Computed values

r2SCAN predicts that orthorhombic Al1 In2 Pd1 Pt2 Ti3 [No. 38] has an electrons per atom (filled shells, In 5s) of 1.1, a band centre from the Fermi level (filled shells, In 5s) of -6.62 eV, an electrons per atom (filled shells, In 5p) of 2.5, a band centre from the Fermi level (filled shells, In 5p) of -3.39 eV, an electrons per atom (filled shells, Al 3p) of 2.4 and a band centre from the Fermi level (filled shells, Al 3p) of -3.48 eV. r2SCAN gives orthorhombic Rh2 W1 [No. 62] an electrons per atom (filled shells, W 5d) of 4.8, a band centre from the Fermi level (filled shells, W 5d) of -3.25 eV, an electrons per atom (filled shells, Rh 4d) of 8.2 and a band centre from the Fermi level (filled shells, Rh 4d) of -3.39 eV. r2SCAN+rVV10 gives Hf2Te3 [P-1] an electrons per atom (filled shells, Hf 5d) of 3.1, a band centre from the Fermi level (filled shells, Hf 5d) of -3.15 eV, an electrons per atom (filled shells, Te 5s) of 1.7, a band centre from the Fermi level (filled shells, Te 5s) of -12.19 eV, an electrons per atom (filled shells, Te 5p) of 4.4 and a band centre from the Fermi level (filled shells, Te 5p) of -3.86 eV. r2SCAN gives Nb2RhTe4 [C2/m] an electrons per atom (filled shells, Te 5p) of 4.1 and a band centre from the Fermi level (filled shells, Te 5p) of -3.79 eV. r2SCAN gives monoclinic As4 Ni3 Pd1 Ti1 Zr2 [No. 6] an electrons per atom (filled shells, Pd 4d) of 9.1, a band centre from the Fermi level (filled shells, Pd 4d) of -4.18 eV, an electrons per atom (filled shells, As 4s) of 1.6, a band centre from the Fermi level (filled shells, As 4s) of -12.17 eV, an electrons per atom (filled shells, As 4p) of 3.8 and a band centre from the Fermi level (filled shells, As 4p) of -4.32 eV. r2SCAN+U predicts that TlBa2PuF8 [I-4m2] has an electrons per atom (filled shells, Pu 6d) of 0.9, a band centre from the valence band top (filled shells, Pu 6d) of -5.63 eV, an electrons per atom (filled shells, Pu 5f) of 5.2, a band centre from the valence band top (filled shells, Pu 5f) of -0.52 eV, an electrons per atom (filled shells, F 2p) of 5.6 and a band centre from the valence band top (filled shells, F 2p) of -4.89 eV. r2SCAN+rVV10 predicts that C14H14O3S [P-1] has an electrons per atom (filled shells, C 2p) of 2.8, a band centre from the valence band top (filled shells, C 2p) of -4.62 eV, an electrons per atom (filled shells, H 1s) of 0.7, a band centre from the valence band top (filled shells, H 1s) of -5.27 eV, an electrons per atom (filled shells, O 2p) of 4.7 and a band centre from the valence band top (filled shells, O 2p) of -3.43 eV. r2SCAN+rVV10 predicts that rhombohedral Pu3 Rb4 S8 Zr1 [No. 166] has an electrons per atom (filled shells, Rb 4p) of 6.0, a band centre from the Fermi level (filled shells, Rb 4p) of -12.54 eV, an electrons per atom (filled shells, Pu 6d) of 2.0, an electrons per atom (filled shells, Pu 5f) of 5.4, a band centre from the Fermi level (filled shells, Pu 5f) of -1.05 eV and an electrons per atom (filled shells, Zr 4d) of 2.5. r2SCAN gives monoclinic lead selenite [No. 14] an electrons per atom (filled shells, Pb 6s) of 1.9, a band centre from the valence band top (filled shells, Pb 6s) of -5.39 eV, an electrons per atom (filled shells, Pb 6p) of 0.9, a band centre from the valence band top (filled shells, Pb 6p) of -3.17 eV, an electrons per atom (filled shells, Se 4p) of 2.1 and a band centre from the valence band top (filled shells, Se 4p) of -4.86 eV. r2SCAN gives trigonal Ca3 Ga3 O14 Sb1 Si2 [No. 150] an electrons per atom (filled shells, Ga 4s) of 0.5, a band centre from the valence band top (filled shells, Ga 4s) of -5.53 eV, an electrons per atom (filled shells, Ga 4p) of 0.8, a band centre from the valence band top (filled shells, Ga 4p) of -3.33 eV, an electrons per atom (filled shells, Sb 5s) of 0.7 and a band centre from the valence band top (filled shells, Sb 5s) of -7.36 eV. r2SCAN gives monoclinic Nb1 Ni1 P1 Zr1 [No. 11] an electrons per atom (filled shells, Zr 4d) of 3.1, a band centre from the Fermi level (filled shells, Zr 4d) of -2.19 eV, an electrons per atom (filled shells, Nb 4d) of 4.4, a band centre from the Fermi level (filled shells, Nb 4d) of -2.49 eV, an electrons per atom (filled shells, Ni 3d) of 8.8 and a band centre from the Fermi level (filled shells, Ni 3d) of -2.43 eV. r2SCAN predicts that orthorhombic Ge4 Nb3 Ti3 [No. 38] has an electrons per atom (filled shells, Ti 3d) of 3.0, a band centre from the Fermi level (filled shells, Ti 3d) of -1.86 eV, an electrons per atom (filled shells, Nb 4d) of 4.3, a band centre from the Fermi level (filled shells, Nb 4d) of -2.15 eV, an electrons per atom (filled shells, Ge 4s) of 1.3 and a band centre from the Fermi level (filled shells, Ge 4s) of -9.58 eV. r2SCAN+rVV10 gives monoclinic F6 Hg3 Pa1 Se2 [No. 12] an electrons per atom (filled shells, Se 4p) of 4.6, a band centre from the valence band top (filled shells, Se 4p) of -3.23 eV, an electrons per atom (filled shells, F 2p) of 5.4 and a band centre from the valence band top (filled shells, F 2p) of -5.85 eV. r2SCAN gives V3CrAl [C2/m] an electrons per atom (filled shells, V 3d) of 3.9, a band centre from the Fermi level (filled shells, V 3d) of -1.46 eV, an electrons per atom (filled shells, Cr 3d) of 5.2, a band centre from the Fermi level (filled shells, Cr 3d) of -1.75 eV, an electrons per atom (filled shells, Al 3p) of 2.6 and a band centre from the Fermi level (filled shells, Al 3p) of -2.78 eV. r2SCAN gives tetragonal Bi1 Ca5 Pt2 [No. 140] an electrons per atom (filled shells, Pt 5d) of 9.5, a band centre from the Fermi level (filled shells, Pt 5d) of -3.08 eV, an electrons per atom (filled shells, Bi 6s) of 1.9, a band centre from the Fermi level (filled shells, Bi 6s) of -11.01 eV, an electrons per atom (filled shells, Bi 6p) of 4.8 and a band centre from the Fermi level (filled shells, Bi 6p) of -2.47 eV. r2SCAN gives CaLaRhCu [Amm2] an electrons per atom (filled shells, La 5d) of 2.3, a band centre from the Fermi level (filled shells, La 5d) of -2.17 eV, an electrons per atom (filled shells, La 4f) of 0.2, a band centre from the Fermi level (filled shells, La 4f) of -1.95 eV, an electrons per atom (filled shells, Rh 4d) of 8.6 and a band centre from the Fermi level (filled shells, Rh 4d) of -2.17 eV.